DFT results

r2SCAN meta-GGA gives VReO6 [P1] a Raman shift of the strongest line above 50 cm⁻¹ of 172 cm^-1, an absolute Raman efficiency of the dominant line at wavenumbers greater than 50 cm⁻¹ of 27030.5 10⁻⁹ per cm and steradian, a combined scattering efficiency of all Raman peaks above 50 cm⁻¹ (longitudinal optical phonons omitted) of 80763.0 10⁻⁹ per cm and steradian, an area of the strongest Raman peak normalized to the total area above 50 cm⁻¹ (LO phonons omitted) of 33 % and a highest Γ-point phonon frequency without LO–TO splitting of 1012 cm^-1.

r²SCAN+rVV10 predicts that LiBiCl4 [P-1] has a Raman shift of the strongest line above 50 cm⁻¹ of 256 cm^-1, an absolute Raman efficiency of the dominant line at wavenumbers greater than 50 cm⁻¹ of 364.0 10⁻⁹ per cm and steradian, a combined scattering efficiency of all Raman peaks above 50 cm⁻¹ (longitudinal optical phonons omitted) of 1696.6 10⁻⁹ per cm and steradian, an area of the strongest Raman peak normalized to the total area above 50 cm⁻¹ (LO phonons omitted) of 21 % and a highest Γ-point phonon frequency without LO–TO splitting of 286 cm^-1.